formula	symmetry	case	method	remark	result
rhombohedral SbI3	R-3	sheet, 1 layer	DFT (r2SCAN)	doubtful: it includes the strain energy of another functional's geometry	formation energy from the elements -0.55 eV atom⁻¹
Fe$_{4}$Ni(100)	#12	thickness t = 5.7 Å	DFT (PBEsol)	-	total magnetic moment per atom 2.33 Bohr magnetons per atom